{"formula": "BaCd2P2", "sg": "P-3m1", "case": "+0.5% biaxial strain in the (11-20) plane", "xc": "GGA-PBE", "remark": "doubtful", "orientationally averaged electronic relative permittivity εr,∞": 12.44, "direction-averaged n(0)": 3.527}
{"formula": "ScMoGa2", "sg": "Pmm2", "case": "+1% biaxial strain in the (001) plane", "xc": "GGA-PBEsol", "density of states within about 0.2 eV of the Fermi energy [states/eV per atom]": 0.700, "avg. Fermi velocity vF [10⁵ m/s]": 3.141, "E_strain [meV atom⁻¹]": 2.133, "average in-plane normal stress (+ tensile, − compressive) [GPa]": 2.172}